DFT results

Compound & Symmetry & Case & Functional & Mean atomic volume [Å^3/atom] \\
\hline
orthorhombic Ta$_{2}$TiO$_{7}$ & Pnna & NM calculation & r2SCAN+rVV10 & 11 \\